DFT results

compound  symmetry  case  functional  remark  result
beta-Mn3Al9Si  -  Ga-for-Al substitution (13-fold site), 1 in 18  HSE06  doubtful: the moment doesn't fit the electron count, so bands are partly filled on this k-mesh  theoretical electronic gap between occupied and empty levels 0.000 eV; M_tot per cell 11.25 μ_B; maximum spin magnetic moment on a single atom 2.531 μ_B
Cs1 Na2 S4 Ta1  I-42m, #121  (100)-oriented surface, 14.4 Å film  LDA  -  VBM depth below vacuum 6.0 eV
Al1 Mo1  P4/nmm, #129  (100)-oriented surface, 9.6 Å film  HSEsol  doubtful: it includes the strain energy of another functional's geometry  surface energy γ 2.9 J m-2
Ag8 Al3  C2/m, #12  (100)-oriented surface, 8.8 Å film  LDA (VWN)  -  theoretical band-gap energy 0.0 eV
KNaZn3O4  Cm  neutral Na-on-Zn antisite (site 2 of 3), 27-atom cell, from the pure elements  PBEsol  -  ΔEf 1.2 eV
Cr1 Mo3 Nb4  P4/mmm, #123  (110)-oriented surface, 11.2 Å film  SOGGA  -  work function 4.5 eV
K1 Na3 O2  Imma, #74  -  r2SCAN  -  excess enthalpy over a mechanical mixture of P42/mnm K2O and P42/mnm Na2O 26.96 meV atom⁻¹
ZrTe  P-6m2  Ta substituting for Zr, 1 in 18  r2SCAN  -  lattice constant a 3.800 Å; unit-cell parameter c 3.853 Å; ⟨dNN⟩ (dopant site, 6-fold coordination) 2.877 Å; atomic volume change ΔΩ/Ω0 -0.708 %
Zr4GaSnC2  P-6m2  -  LDA  doubtful: it includes the strain energy of another functional's geometry  E_form -0.8 eV atom⁻¹
As2 Ga7 P3 Sb2  Cm, #8  neutral P vacancy (site 3 of 3), 42-atom cell, from the pure elements  HSE06  doubtful: it includes the strain energy of another functional's geometry  ΔEf 3.9 eV
Cu4 Pd8 Sc1 Y3  Immm, #71  -  SevenNet-l3i5 (machine-learned potential)  -  volume 17 Å³/atom
K4Pd2TeSe3  Cm  -  r2SCAN  -  θD from elastic constants 168.8 K